isolated Cu adatom at an Sn-alloyed B-type step edge on Cu(111) (Sn in alternate edge sites)
functional: transition-state theory on RPBE with r2SCAN+rVV10's prefactor
remark: the same calculation in r2SCAN+rVV10 missed its lab check on barriers; the adatom is metastable, as it's lower once it enters or rearranges the surface; the added element's arrangement is assumed
hopping rate per path along the step edge, at its foot, at 25 °C: 2.4e+07 s⁻¹
hopping rate per path along the step edge, at its foot, at 100 °C: 2.5e+08 s⁻¹
hopping rate per path along the step edge, at its foot, at 250 °C: 3.6e+09 s⁻¹
hopping rate per path along the step edge, at its foot, at 400 °C: 1.6e+10 s⁻¹